Within r2SCAN, GeSbTe₃ (space group R3m) (remark: doubtful: it includes the strain energy of another functional's geometry) is found to have a heat of formation of -0.05 eV/atom.